{"compound": "Fr₃BAsP", "space_group": "#9", "method": "r2SCAN+rVV10", "cell volume per atom [Å³/atom]": 39}
{"compound": "FeCo₄Al₅", "space_group": "#123", "method": "r2SCAN", "cell volume per atom [Å³/atom]": 12}
{"compound": "VPd₆Pt₂", "space_group": "#69", "method": "r2SCAN", "cell volume per atom [Å³/atom]": 15}
{"compound": "Ca₂Pd₂Si", "space_group": "#43", "method": "r2SCAN", "cell volume per atom [Å³/atom]": 21}
{"compound": "Zn₂V₄O₉", "space_group": "#2", "method": "r2SCAN+U", "cell volume per atom [Å³/atom]": 10}
{"compound": "CrRh₉Pt₂", "space_group": "#123", "method": "r2SCAN", "cell volume per atom [Å³/atom]": 14}
{"compound": "Cs3RbF4", "space_group": "I4/mmm", "method": "r2SCAN", "cell volume per atom [Å³/atom]": 26}
{"compound": "CmPtAs", "space_group": "#187", "method": "r2SCAN", "cell volume per atom [Å³/atom]": 21}
{"compound": "Sc₂PdCu", "space_group": "#225", "method": "r2SCAN", "cell volume per atom [Å³/atom]": 17}
{"compound": "KCr₃Te₃", "space_group": "#176", "method": "r2SCAN", "cell volume per atom [Å³/atom]": 27}
{"compound": "Li₂ZnGeBr₆", "space_group": "#1", "method": "r2SCAN+rVV10", "cell volume per atom [Å³/atom]": 27}
{"compound": "Fr₂AuI₅", "space_group": "#107", "method": "r2SCAN+rVV10", "cell volume per atom [Å³/atom]": 47}
{"compound": "Pb₂HgO₂F₂", "space_group": "#12", "method": "r2SCAN", "cell volume per atom [Å³/atom]": 19}
{"compound": "Mg₅Ga₁₂Al₂", "space_group": "#12", "method": "r2SCAN", "cell volume per atom [Å³/atom]": 19}
{"compound": "TiTaN2", "space_group": "P4/mmm", "method": "r2SCAN", "cell volume per atom [Å³/atom]": 10}
{"compound": "Tl₂FeSnCl₆", "space_group": "#2", "method": "r2SCAN+U+rVV10", "cell volume per atom [Å³/atom]": 27}
{"compound": "C₁₅H₁₅ClN₂O₃", "space_group": "#2", "method": "r2SCAN+rVV10", "cell volume per atom [Å³/atom]": 10}
{"compound": "C18H38N4O7", "space_group": "C2", "method": "r2SCAN+rVV10", "cell volume per atom [Å³/atom]": 8}
{"compound": "CrRhPt", "space_group": "#12", "method": "r2SCAN", "cell volume per atom [Å³/atom]": 14}
{"compound": "Zr₄Rh₇Sn₆", "space_group": "#229", "method": "r2SCAN", "cell volume per atom [Å³/atom]": 18}
{"compound": "Ti₂NbGa₄", "space_group": "#139", "method": "r2SCAN", "cell volume per atom [Å³/atom]": 16}
{"compound": "CaPd3Pt2", "space_group": "P6/mmm", "method": "r2SCAN", "cell volume per atom [Å³/atom]": 18}
{"compound": "Y₂Pd₁₂Ga₇", "space_group": "#147", "method": "r2SCAN", "cell volume per atom [Å³/atom]": 17}
{"compound": "La₂NiCu₃Si₄", "space_group": "#115", "method": "r2SCAN", "cell volume per atom [Å³/atom]": 17}